We ran LDA on CuAgAl₂Te₄ [I4̄] and found that its formation energy from the elements is -0.3 eV atom⁻¹.

When HfWCu [P4/nmm] is calculated with PBEsol, the formation energy from the elements is -0.1 eV atom⁻¹.

When SrIn2P2 [R-3m] is calculated with HSE06 (remark: doubtful: it includes the strain energy of another functional's geometry), the formation energy from the elements is -0.7 eV atom⁻¹.

We ran BEEF-vdW on CuSn [P2₁/m] and found that its formation energy from the elements is 0.0 eV atom⁻¹.

When Li2SnGeSe2S2 [Cm] is calculated with BEEF-vdW, the formation energy from the elements is -0.8 eV atom⁻¹.

We ran MS2 on BaPtAl₂ [R3̄m] (remark: doubtful: it includes the strain energy of another functional's geometry) and found that its formation energy from the elements is -0.7 eV atom⁻¹.

When CuBiO₂ [C2/m] is calculated with r²SCAN, the formation energy from the elements is -0.9 eV atom⁻¹.

We ran PET-OMat-S (machine-learned potential) on Fe3CoSn8 [P422] (remark: not the ground state) and found that its formation energy from the elements is 0.0 eV atom⁻¹.

When ZrTa₃Cr₈ [P4̄m2] is calculated with LDA (remark: doubtful: it includes the strain energy of another functional's geometry), the formation energy from the elements is -0.1 eV atom⁻¹.

We ran r²SCAN+SOC on Hf₄Si₃Ge [Pmm2] and found that its formation energy from the elements is -0.5 eV atom⁻¹.

We ran SevenNet-l3i5 (machine-learned potential) on Sr2Bi2O2Se3 [C2/m] and found that its formation energy from the elements is -1.5 eV atom⁻¹.

We ran r²SCAN on ZrIr7 [Fm-3m] and found that its formation energy from the elements is -0.4 eV atom⁻¹.

When L21 TiFe₂Sn is calculated with RPA@r²SCAN, the formation energy from the elements is -0.3 eV atom⁻¹.

When Mg2Pb5Se2Te5 [R3m] is calculated with r²SCAN, the formation energy from the elements is -0.6 eV atom⁻¹.

We ran SCAN on AgGaTe₂ [I4̄2d] and found that its formation energy from the elements is -0.3 eV atom⁻¹. Measurements on it find a formation enthalpy of -140.2 kJ/mol, or -0.3633 eV/atom.

When CsSbF6 [Fm-3m] is calculated with r²SCAN, the formation energy from the elements is -2.8 eV atom⁻¹.